First-principles data

With HSE06, we obtain for In3Al3Sb5As [#156] (remark: doubtful: it includes the strain energy of another functional's geometry) a formation energy of -0.26 eV per atom. Calculations on magnesium hafnate [#148] with r²SCANh yield a calculated band gap of 6.52 eV. Calculations on V5Sn [#65] with SCAN+rVV10 yield a density of states within about 0.2 eV of the Fermi level of 0.865 states/eV per atom. Calculations on HfCoCuSi2 [#119] with MACE-MPA-0 (machine-learned potential) yield a volume of 13.7 Å³ per atom. Calculations on Ga4Si [#87] with r²SCAN yield a density of states within about 0.2 eV of the Fermi level of 0.376 states/eV per atom, a Drude plasma energy (mean over directions) of 12.42 eV, a Drude plasma energy (in the basal plane) of 12.80 eV, a Drude plasma energy (along c) of 11.61 eV, a resistivity times mean free path, ρλ (mean over directions) of 5.456 10⁻¹⁶ Ω m² and a resistivity times mean free path, ρλ (in the basal plane) of 5.168 10⁻¹⁶ Ω m². Calculations on Pb3CdSTe3 [#160] with PET-OMAD-S (machine-learned potential) (remark: without LO-TO splitting) yield a highest zone-center phonon frequency of 179 cm⁻¹. With HSE03, we obtain for VNiGa [#107] a density of states within about 0.2 eV of the Fermi level of 0.542 states/eV per atom and a mean Fermi velocity of 3.433 10⁵ m/s. Calculations on magnesium cyanamide [#166] (+1% biaxial strain parallel to (11-20)) with optB86b-vdW yield a calculated band gap of 3.58 eV.